When MnRh4Zn5 [C2/m] is calculated with DFT-r2SCAN, the incompressibility is 171 GPa.
We ran DFT-r2SCAN on BaMg2CoGa [P4/mmm] and found that its incompressibility is 45 GPa.
We ran DFT-r2SCAN on Ho2Cu(SO4)2(TeO3)2 [P-1] and found that its incompressibility is 61 GPa.
When Zr5Sb3P [P6_3/mcm] is calculated with DFT-r2SCAN, the incompressibility is 118 GPa.
When K3CeY2Se6 [C2/m] is calculated with r2SCAN+rVV10, the incompressibility is 40 GPa.
We ran DFT-r2SCAN on TaPd2Cu [Pmmn] and found that its incompressibility is 216 GPa.
We ran DFT-r2SCAN on Sr2Pd3In6 [P-62m] and found that its incompressibility is 62 GPa.
We ran DFT-r2SCAN on Zr2Pd2AlBi [I-42d] and found that its incompressibility is 120 GPa.
We ran DFT-r2SCAN on Co4Zn5 [I4/mmm] and found that its incompressibility is 138 GPa.
When C16H30CrO4P2 [P-1] is calculated with r2SCAN+rVV10, the incompressibility is 11 GPa.
We ran DFT-r2SCAN on NiPd6Ga2 [Fmmm] and found that its incompressibility is 169 GPa.
We ran DFT-r2SCAN on TiVMoRh [F-43m] and found that its incompressibility is 224 GPa.
When Sn2TeSe6 [C2/m] is calculated with r2SCAN+rVV10, the incompressibility is 30 GPa.
When Sc6RhIr5 [Cmmm] is calculated with DFT-r2SCAN, the incompressibility is 176 GPa.
We ran DFT-r2SCAN on LaYGaGe [Amm2] and found that its incompressibility is 68 GPa.
When Ti2Ni4GaAl [P4/mmm] is calculated with DFT-r2SCAN, the incompressibility is 183 GPa.
We ran r2SCAN+U+rVV10 on Co(NH3)2Cl2 [C2/m] and found that its incompressibility is 27 GPa.
When ordered Hf0.75Ti0.25S2 [R-3m] is calculated with r2SCAN+rVV10, the incompressibility is 38 GPa.
We ran r2SCAN+rVV10 on CsGaSe3 [P21/c] and found that its incompressibility is 15 GPa.
When CuNiRhS4 [Imma] is calculated with DFT-r2SCAN, the incompressibility is 116 GPa.
When Mn2InO5 [Cmcm] is calculated with r2SCAN+U, the incompressibility is 152 GPa.
When ordered LaGa2.5Al0.5 [Amm2] is calculated with DFT-r2SCAN, the incompressibility is 69 GPa.
When CaPdAs [I4_1md] is calculated with DFT-r2SCAN, the incompressibility is 82 GPa.
We ran DFT-r2SCAN on CaBi2O5 [Pbca] and found that its incompressibility is 81 GPa.
We ran DFT-r2SCAN on Ba2Sr(BO3)2 [C2/m] and found that its incompressibility is 81 GPa.
We ran DFT-r2SCAN on titanium diphosphide (TiP2) [Pnma] and found that its incompressibility is 137 GPa.
When Al5As3S3 [Pmm2] is calculated with DFT-r2SCAN, the incompressibility is 52 GPa.
When Ba3As2 [P-3m1] is calculated with r2SCAN+rVV10, the incompressibility is 34 GPa.
We ran DFT-r2SCAN on Hf3MnRu2 [P4/mmm] and found that its incompressibility is 159 GPa.
When Ba3CoSb2O9 [P63/mmc] is calculated with r2SCAN+U, the incompressibility is 114 GPa.
We ran DFT-r2SCAN on ZrCuGeP [P4/nmm] and found that its incompressibility is 138 GPa.
When Rb2ThSi3O9 [P63/m] is calculated with DFT-r2SCAN, the incompressibility is 55 GPa.